Calculated properties

| compound | symmetry | functional | remark | bulk/shear modulus ratio | longitudinal sound velocity vL [km/s] | shear-wave speed cs [km/s] | average speed of sound [km/s] | θ_Debye [K] | minimum lattice contribution to the thermal conductivity [W m-1 K-1] |
|---|---|---|---|---|---|---|---|---|---|
| Y2Ru2Si | C2/c | DFT (r2SCAN) | metallic, and in good metals electrons carry most of the heat | 4.28 | 4.79 | 2.02 | 2.29 | 252 | 0.68 |